When TiV2 (I4/mmm) is calculated with r2SCAN, the bulk elastic modulus is 114 GPa. When Ni2FeAl (Fm-3m) is calculated with r2SCAN, the bulk elastic modulus is 182 GPa.